With r2SCAN+rVV10 with HSE06 band edges, we obtain for Sn on S's site in 2H-MoS2 (space group P63/mmc) (with the pure elements as reservoirs) (remark: not converged with the cell's size; not checked against measurements) a defect formation energy E^f for a mid-gap Fermi level of 3.12 eV and a q minimizing the formation energy E_f(q) at E_F = E_g/2 above the VBM of -1 e. Calculations on the H-N pair (H_i–N_i) in m-HfO2 (total spin moment of 0 μB in the 0 charge state and 1 μB in the -1 charge state) with HSE06 + one-dimensional multiphonon theory (remark: one charge is never the lowest (negative U); from an extrapolated curve; other routes probably dominate; such values missed their lab check badly, and real capture can be far faster) yield a direct non-radiative multiphonon capture cross-section for electrons at 300 K, defect initially in charge state 0 of 4.1e-22 cm², a direct non-radiative multiphonon capture cross-section for electrons at 150 K, defect initially in charge state 0 of 2.3e-23 cm², a direct non-radiative multiphonon capture cross-section for electrons at 450 K, defect initially in charge state 0 of 2.9e-21 cm², a C_n (300 K, direct multiphonon capture, defect charge q = 0 before capture) of 3.8e-15 cm³/s and a local Arrhenius activation energy of the electron-capture cross-section σ_n at about 300 K, trap charge 0 before capture of 0.13 eV. Calculations on the gas-phase dissociative ionization e⁻ + GeF(dmamp) → Ge(dmamp) + F⁺ + 2 e⁻ (dmamp: 1-dimethylamino-2-methyl-2-propoxo) with B2GP-PLYP-D3(BJ)//ωB97X-D3(BJ) (remark: not checked against measurements) yield a minimum energy thermochemically required for the reaction at 0 K of 23.09 eV. Calculations on interstitial Fe in ZnInGaO4 (space group R3m) (ordered model, charge +3, 5 unpaired electrons, no free-carrier scattering, 1e20 defects/cm³) with PBEsol (partly with r2SCAN force constants) + T-matrix and Boltzmann transport (remark: the same calculation in r2SCAN missed its lab check on dopants that give free carriers; the defect's scattering is probably a little low; leaves out scattering by the defect's spin or reorientation; the real, disordered material conducts heat much less well) yield a defect contribution to the mean phonon scattering rate at 0.5 THz of 0.097 ns⁻¹, a defect contribution to the mean phonon scattering rate at 1 THz of 1.7 ns⁻¹, a defect contribution to the mean phonon scattering rate at 1.5 THz of 72 ns⁻¹, a defect contribution to the mean phonon scattering rate at 2 THz of 70 ns⁻¹, a defect contribution to the mean phonon scattering rate at 3 THz of 150 ns⁻¹ and a defect contribution to the mean phonon scattering rate at 4 THz of 140 ns⁻¹.